Computed values

Ti2RhC (R-3m), (11-20) slab, 5.9 Å thick film; HSE (remark: doubtful: it includes the strain energy of another functional's geometry); surface energy: 2.45 J/m²
FeZn2 (Cmcm), (001) slab, 8.4 Å thick film; SevenNet-l3i5 (machine-learned potential); surface energy: 1.08 J/m²
Al2Ge2O7 (P2_1/c), (010) slab, 4.8 Å thick film; DFT-LDA (remark: doubtful: it includes the strain energy of another functional's geometry); surface energy: 0.84 J/m²
Fe6CoPt2Ni (P4mm), (110) surface, 5.8 Å film; SevenNet-l3i5 (machine-learned potential); surface energy: 2.66 J/m²
Ta3W4Mo (P4/mmm), (110) slab, 6.8 Å thick film; EAM (force field); surface energy: 2.24 J/m²
IrAuSn4 (P4/mmm), (101) slab, 15.0 Å thick film; GGA-PBEsol; surface energy: 0.62 J/m²
CoPt8 (I4/mmm), (110) slab, 17.5 Å thick film; HSE (remark: doubtful: it includes the strain energy of another functional's geometry); surface energy: 1.98 J/m²
NiTi2O5 (Cmcm), (001) slab, 4.9 Å thick film; r2SCAN+rVV10 (remark: doubtful: it includes the strain energy of another functional's geometry); surface energy: 1.69 J/m²
TaCo2Al (Fm-3m), (110) surface, 4.2 Å film; HSE (remark: doubtful: it includes the strain energy of another functional's geometry); surface energy: 2.68 J/m²
K2SnBr4 (C2/m), (100) slab, 18.6 Å thick film; optB88-vdW (remark: doubtful: it includes the strain energy of another functional's geometry); surface energy: 0.23 J/m²
Sc3RuCo2Sn3 (P-62m), (10-10) slab, 12.8 Å thick film; GGA-PBEsol; surface energy: 1.65 J/m²
TiIrAu (C2/m), (100) slab, 8.7 Å thick film; r2SCAN+SOC (remark: doubtful: it includes the strain energy of another functional's geometry); surface energy: 1.99 J/m²
TaMoNiAl (F-43m), (110) slab, 10.8 Å thick film; EAM (force field); surface energy: 1.52 J/m²
RhPt5Pd4 (P4/mmm), (110) surface, 7.8 Å film; r²SCAN; surface energy: 1.99 J/m²
Pd6ZnSi (I4/mmm), (100) slab, 4.0 Å thick film; r2SCAN+rVV10 (remark: doubtful: it includes the strain energy of another functional's geometry); surface energy: 1.65 J/m²
LaIrSb (P-62m), (10-10) slab, 12.9 Å thick film; MACE-MPA-0 (machine-learned potential); surface energy: 0.89 J/m²
TaW6 (R-3), (10-10) slab, 10.3 Å thick film; r2SCAN+D3(BJ) (remark: doubtful: it includes the strain energy of another functional's geometry); surface energy: 4.19 J/m²
PtSnS (Pca2_1), (100) slab, 6.1 Å thick film; SevenNet-0 (machine-learned potential); surface energy: 0.40 J/m²
Ti4TaAl5 (P2/m), (110) slab, 10.3 Å thick film; GGA-PBEsol; surface energy: 2.25 J/m²
NpAsS (P4/nmm), (100) slab, 7.6 Å thick film; DFT-LDA; surface energy: 1.47 J/m²
vacancy-ordered double perovskite Cs2ZrCl6, (111) slab, 12.0 Å thick film; TPSS (remark: doubtful: it includes the strain energy of another functional's geometry); surface energy: 0.03 J/m²
CsCaSbBr6 (P312), (11-20) slab, 11.0 Å thick film; r²SCAN; surface energy: 0.18 J/m²
V2AuS4 (Imm2), (110) slab, 9.2 Å thick film; PET-OMAD-S (machine-learned potential); surface energy: 1.12 J/m²
CaTaN2 (R-3m), (10-10) slab, 9.1 Å thick film; HSE (remark: doubtful: it includes the strain energy of another functional's geometry); surface energy: 2.12 J/m²
RbGdTe4 (P4/nbm), (100) slab, 13.5 Å thick film; r²SCAN (remark: doubtful: it includes the strain energy of another functional's geometry); surface energy: 0.36 J/m²
WFe3 (Pm-3m), (111) slab, 6.2 Å thick film; LDA (VWN) (remark: doubtful: it includes the strain energy of another functional's geometry); surface energy: 3.36 J/m²
Pb3SeTe2 (Immm), (001) slab, 6.7 Å thick film; SevenNet-0 (machine-learned potential); surface energy: 0.29 J/m²
ordered Mg0.5Cd0.5Te (Cm), (010) slab, 4.6 Å thick film; GGA-PBEsol; surface energy: 0.28 J/m²
Co3PtNi3 (P6_3/m), (0001) slab, 10.2 Å thick film; CHGNet 0.3.0 (machine-learned potential); surface energy: 1.33 J/m²
MnNi5Zn6 (Immm), (001) slab, 11.3 Å thick film; PET-OMat-S (machine-learned potential); surface energy: 1.50 J/m²
Y2Ge3 (Immm), (001) slab, 4.2 Å thick film; BEEF-vdW (remark: doubtful: it includes the strain energy of another functional's geometry); surface energy: 1.67 J/m²
BaRhO6I (P312), (11-20) slab, 7.9 Å thick film; GGA-PBEsol; surface energy: 0.92 J/m²